At the LAK on r2SCAN geometries level, an In atom (bonded to 5 O; 2.53 Å from the defect) at interstitial H (charge -1; as a hydroxyl; nearest metals In at 2.4 Å, In at 2.5 Å, In at 2.5 Å, In at 2.6 Å and In at 3.1 Å) in a-In–Ga–Zn–O with cation ratio In:Ga:Zn = 10:1:1 (remark: such values missed their lab check, which had only other elements; a learned potential made the glass; it may ionize in a larger cell; metals trap two of the electrons, and in HSE06 such forms are almost never as stable as charge +1; includes a lasting rearrangement of the glass) shows a quadrupole coupling C_Q of ¹¹⁵In of 326 MHz. According to LC-ωPBE-D3(BJ)/SMD//B3LYP-D4, the reaction of HF with GeCl2(OH)–OGeH3 (model compound for GeO2) that cleaves the Ge–O linkage in aqueous solution (3 further explicit waters, etchant at 1 mol/L, associative path) (remark: this method missed its lab check; the change with temperature is unreliable; the vibrations don't confirm a saddle) has a log10 of the Eyring rate per bond in s⁻¹ (80 °C, 1 mol/L of etchant) of 5.1. At the DFT (PBEsol) level, GdScO3 perovskite ((001) film at -2% biaxial strain, space group P21/m, pseudocubic axes a ≤ b) (remark: the same calculation in PBEsol on the r2SCAN+rVV10 structure missed its lab check) shows an optical permittivity along a of 4.96, an optical permittivity along b of 4.67 and an optical permittivity along c of 4.95. According to r2SCAN on HSE06 geometries, C at the O position in corundum (Al2O3) (charge 0, spin 1, about C2 symmetry, nucleus: C with 4 Al at 1.94 to 2.09 Å, part of the defect and with the most spin) has a net spin on the atom (in its Voronoi cell) of 1.428 electrons. According to RPBE//rev-vdW-DF2, the elementary step HCOOH* → HCO* + OH* on Mo(110) at an F precoverage of 10.7 nm⁻² (1.12 nm² cell) (remark: the layer has a lower arrangement that the search missed; the barrier may be too high, as the path starts above the reactants' lowest state; the layer rearranges into a higher form than its reference, and a lower one may exist; any barrier to entering the layer is left out) has an energy of the transition state relative to the gas-phase reactant of 0.29 eV. According to PBE0-D3(BJ), the gas-phase reaction GeCl2(NH2Me) → GeCl2 + MeNH2 (remark: not checked against measurements) has a bond dissociation enthalpy at 298 K of 106.2 kJ/mol and a reaction entropy at 298 K and 1 bar of 152 J/(mol K). At the RPBE level, the CsCl-type RuAl Σ3 (111)[1-10] symmetric tilt boundary with interstitial B (1.62 solute atoms per nm²) (remark: not checked against measurements) shows a segregation energy from the same sort of site in bulk RuAl (negative if bound) (most stable site) of -0.11 eV. At the ωB97M-V//ωB97X-D3(BJ) level, the gas-phase dissociation AlMe(SMe)⁻ → Al(SMe) + CH3⁻ (remark: not checked against measurements) shows a dissociation energy at 0 K of 3.02 eV. At the BEEF-vdW on rev-vdW-DF2 geometries level, an ordered monolayer of the amine C18H39N (R-NH2 → RNH2*, R = octadecyl) on pristine m-ZrO2(-111) (remark: not checked against measurements; a small difference, which magnifies errors) shows a reaction energy per added molecule (on going from 2.25 to 4.51 per nm², negative if favourable) of -1.0 eV. At the r2SCAN+rVV10 level, wz-AlN:Sr,Ti with 8.33% Sr and 8.33% Ti as percentages of all cation sites (stress-free, one quasi-random Al40Sr4Ti4N48 cell) shows a longitudinal sound speed along c at open circuit of 9.53 km/s. According to PBE0-D3(BJ)//ωB97X-D3(BJ), the reaction Ru(CO)3(OH2)(g) + e⁻ → Ru(CO)3⁺(g) + H2O(g) + 2e⁻ (remark: not checked against measurements) has a thermochemical threshold energy at 0 K of 8.40 eV. According to binary-encounter-Bethe (BEB) theory on Hartree-Fock orbitals with an ωB97M-V threshold, gaseous AlPhCl2 (name: dichloro(phenyl)aluminium) (remark: not checked against measurements) has an electron-impact ionization rate coefficient (Maxwellian electrons, kT = 2 eV) of 5e-16 m³/s, an electron-impact ionization rate coefficient (Maxwellian electrons, kT = 3 eV) of 4.1e-15 m³/s, an electron-impact ionization rate coefficient (Maxwellian electrons, kT = 5 eV) of 2.7e-14 m³/s and an electron-impact ionization rate coefficient (Maxwellian electrons, kT = 10 eV) of 1.4e-13 m³/s. According to DFT (r2SCAN), an O vacancy near the interface of HfO2/SiO2 on Si(001) (0.1 Å into the amorphous HfO2 from interface 2, the first interface of SiO2 with HfO2, total charge +1, reaction: H in the O vacancy → the vacancy + H on a nearby anion) (remark: one path at one site in one model; not checked against measurements) has a forward barrier of 1.93 eV. At the binary-encounter-Bethe (BEB) theory on Hartree-Fock orbitals with an ωB97M-V threshold level, gaseous AsO(OH)2 (name: dihydroxooxoarsenic) (remark: not checked against measurements; its ionization threshold is unsure) shows an electron-impact ionization rate coefficient (Maxwellian electrons, kT = 2 eV) of 8e-17 m³/s, an electron-impact ionization rate coefficient (Maxwellian electrons, kT = 3 eV) of 7.9e-16 m³/s, an electron-impact ionization rate coefficient (Maxwellian electrons, kT = 5 eV) of 6.3e-15 m³/s and an electron-impact ionization rate coefficient (Maxwellian electrons, kT = 10 eV) of 4e-14 m³/s. At the transition-state theory on optB88-vdW//r2SCAN+rVV10 level, the reaction Ge-H* + AsH3 → Ge-AsH2* + H2 on (2×1)-reconstructed Si0.5Ge0.5(100) with each dimer atom capped by one H (1.22 nm² cell, gas at 10 Pa) (remark: r2SCAN+rVV10 missed its lab check on sticking probabilities; one random arrangement of the alloy; with estimated vibrations) shows a Arrhenius activation energy of the reaction from the adsorbed state (250 °C) of 1.63 eV, a log10 of the rate constant of the reaction from the adsorbed state in s⁻¹ (250 °C) of -3.6, a log10 of the reverse rate constant in s⁻¹ (250 °C) of -5.2 and a log10 of the reaction probability per collision (250 °C) of -16.4. At the RPBE ΔSCF on r2SCAN+rVV10 geometries level, a C atom (bonded to 3 H and C; C-C 1.51 Å) of intact adsorbed acetylacetone (enol) on clean Rh(111) (coverage 1.01 per nm²) (remark: not checked against measurements) shows a core-level C 1s binding-energy shift (relative to C bonded to 3 H and C in gaseous Hacac, 1.50 Å from its heavy neighbour, after adding the adsorbate-free surface's work function) of -1.52 eV. According to LAK on r2SCAN geometries, the 60° perfect dislocation in InAs in F-43m, cubic (Burgers vector 1/2⟨110⟩, line along ⟨110⟩, glide plane (111), core structure: glide set, with a 5/7 ring and a single period, dipole array with cores 21 Å apart) (remark: the same calculation in HSE06 missed its lab check; the cell has little or no gap, so it may not be converged) has a highest filled level above the bulk valence band (over both cores, with a bulk gap of 0.26 eV) of 0.18 eV and a lowest empty level above the bulk valence band (over both cores, with a bulk gap of 0.26 eV) of 0.32 eV. According to HSE06 on r2SCAN geometries, an O atom (bonded to 2 In and 1 Ga at 1.83 to 2.13 Å) in amorphous In-Ga-O with In:Ga = 1:2 (defect-free, quenched sample 1) (remark: such values missed their lab check; a learned potential made the glass) has a quadrupole coupling C_Q of ¹⁷O of 6.11 MHz. According to rev-vdW-DF2, Al(CH3)2Cl2* + RhCl2* → Al(CH3)Cl2* + Rh(CH3)Cl2* on RhAl(110) (Al/Rh termination) (remark: a lower path, on which other bonds change too, may exist) has a Al-C distance in the transition state (breaking bond) of 2.99 Å, a C-Rh distance in the transition state (forming bond) of 2.07 Å, a magnitude of the transition state's imaginary frequency (rigid slab) of 47 cm-1, a net Bader charge on the adsorbate in the transition state of -1.49 e and a zero-point correction to the forward barrier of 0.00 eV. According to PBEsol (partly with r2SCAN force constants) + T-matrix and Boltzmann transport, Rh on Si's site in 3C-SiC in F-43m (charge +1, no free-carrier scattering, 1e20 defects/cm³) (remark: the same calculation in r2SCAN missed its lab check on dopants that give free carriers; the defect's scattering is probably a little low; from a small supercell, whose images affect the defect strongly) has a mean phonon-defect scattering rate from the force-constant change alone (2 THz) of 0.048 ns⁻¹, a mean phonon-defect scattering rate from the force-constant change alone (3 THz) of 0.28 ns⁻¹, a mean phonon-defect scattering rate from the force-constant change alone (4 THz) of 1.1 ns⁻¹, a mean phonon-defect scattering rate from the force-constant change alone (6 THz) of 14 ns⁻¹, a mean phonon-defect scattering rate from the force-constant change alone (8 THz) of 110 ns⁻¹ and a mean phonon-defect scattering rate from the force-constant change alone (12 THz) of 54 ns⁻¹. At the ωB97M-V/SMD//B3LYP-D4 level, the intermediate in the aqueous cleavage of the Si-O bond of Si(OSiH3)2(NH2)-OSiH3 (a cluster model of silicon oxynitride) by water (3 further explicit waters, in pure water, associative path; at this point: adduct) shows a Si-O Wiberg bond order (bond to the leaving group) of 0.64, an intrinsic atomic orbital charge on the central Si of 1.84 e and an intrinsic atomic orbital charge on the leaving O of -1.01 e. According to r2SCAN ΔSCF on HSE06 geometries, a Zn atom (bonded to 2 O at 1.91 to 1.98 Å and 1 In at 2.76 Å; 1.6 Å from the defect's centre; 3.3 Å into the amorphous InGa3Zn2O8 from the interface) at an O vacancy (charge 0; 2.5 Å into the amorphous InGa3Zn2O8 from the interface) in a stack of amorphous HfO2 on an amorphous InGa3Zn2O8 substrate (remark: atoms' shifts narrowly missed their lab check; one small model of the interface) has a core-level Zn 2p binding-energy shift (relative to the mean line inside the amorphous InGa3Zn2O8 without the defect) of 0.22 eV. At the harmonic transition-state theory on optB88-vdW//rev-vdW-DF2 level, the elementary step AlCl2I* → AlClI* + Cl* at the Al/Ni-terminated (110) surface of NiAl (remark: the same calculation in rev-vdW-DF2 missed its lab check on barriers; a pose with a barely broken bond is lower) shows a log10 of the forward rate constant in s⁻¹ (200 °C) of 7.8, a log10 of the forward rate constant in s⁻¹ (300 °C) of 8.7 and a log10 of the forward rate constant in s⁻¹ (400 °C) of 9.3. At the HSE06 on r2SCAN+rVV10 geometries level, polar orthorhombic (Pca21) Hf0.5Zr0.5O2 with La on 6.25% of the cation sites and compensating vacancies on 1.56% of the O sites ((001) film at -3% biaxial strain, one quasi-random Hf15Zr15La2O63 cell, uniform polarization reversal through the tetragonal structure) (remark: not checked against measurements; the tetragonal structure is distorted) shows a switching barrier of 57.2 meV per formula unit. At the B2GP-PLYP-D3(BJ)//ωB97X-D3(BJ) level, gaseous Ti(NEtMe)⁻ (triplet, anion of: (ethylmethylamido)titanium) (remark: the singlet is spin-contaminated, so the true gap is probably about twice this) shows an electronic energy of the singlet relative to the triplet of 0.50 eV. At the r2SCAN-D4//ωB97X-D3(BJ) level, gaseous SeO2Cl2 (name: dichlorodioxoselenium) (remark: not checked against measurements) shows a vertical ionization energy of 11.60 eV, an adiabatic ionization energy of 11.29 eV, a vertical electron affinity of 2.06 eV and an anion vertical detachment energy of 4.65 eV. According to HSE06 on r2SCAN geometries, an O atom (bonded to 2 In and 2 Zn; 2.91 Å from the defect) at an O vacancy holding two H (charge 0; as two H on metals; the missing O was bonded to 2 In and 2 Zn; nearest metals Zn at 1.9 Å, Zn at 2.3 Å, In at 2.4 Å, In at 2.6 Å and Zn at 2.7 Å) in amorphous In-Zn-O with In:Zn = 1:3 (remark: such values missed their lab check; a learned potential made the glass; includes a lasting rearrangement of the glass) has a quadrupole coupling C_Q of ¹⁷O of 1.77 MHz. At the r2SCAN+rVV10 level, perovskite SrTiO3 with 1 Sr replaced by Mg in a supercell of 8 formula units (stress-free, space group Amm2, pseudocubic axes a ≤ b ≤ c) (remark: not checked against measurements; omits the quantum motion that keeps real SrTiO3 non-polar; includes local shifts around the defects) shows a mean polar displacement of Ti along a of 0.000 Å, a mean polar displacement of Ti along b of 0.114 Å and a mean polar displacement of Ti along c of 0.114 Å. At the DFT (r2SCAN) level, a Ga atom (with a share of the trapped electrons; neighbours O at 1.87, 1.90 and 1.94 Å; nearest metal Ga at 2.38 Å; 2.24 Å from the defect) at interstitial H (charge -1; as a hydroxyl; nearest metals Ga at 2.2 Å, Ga at 2.4 Å, Zn at 2.4 Å, Zn at 2.6 Å and Zn at 2.7 Å) in amorphous Ga-Zn-O with Ga:Zn = 1:1 (remark: a learned potential made the glass; metals trap two of the electrons, and in HSE06 such forms are almost never as stable as charge +1; includes a lasting rearrangement of the glass) shows a gain of s electrons in the atom's sphere (relative to the same atom without the defect) of 0.09. At the RPBE//r2SCAN+rVV10 level, the reaction Ga(C2H5)3(g) + H* → Ga(C2H5)2* + C2H6(g) (exchange with a surface group; the molecule's C atom bonds to the surface group's H atom, and the rest of the molecule stays on the surface) at a surface P atom on H-capped InP(001)-2×2 (one H on each dimer, 1.39 nm² cell) (remark: not checked against measurements) shows an activation barrier (from the adsorbed state) of 0.65 eV, a transition-state energy (relative to the separated reactants) of 0.84 eV and a reverse barrier (from the adsorbed products) of 1.18 eV. At the B2GP-PLYP-D3(BJ)//ωB97X-D3(BJ) level, electron ionization of gaseous WF4(OH) with neutral loss of WF4 to leave OH⁺ and 2 free electrons (remark: not checked against measurements) shows a thermochemical threshold energy at 0 K of 16.94 eV. At the RPBE on rescaled r2SCAN geometries level, a free-standing wire, 1.19 nm across and running along [100], of NiSi in Pnma, orthorhombic (48 atoms per repeat, as Ni24Si24, 300 K, current along the wire) (remark: not checked against measurements) shows a ballistic conductance (Fermi level shifted by -0.2 eV) of 4.45 G₀, a ballistic conductance (Fermi level shifted by -0.1 eV) of 4.81 G₀, a ballistic conductance (Fermi level shifted by +0.1 eV) of 4.19 G₀ and a ballistic conductance (Fermi level shifted by +0.2 eV) of 5.47 G₀.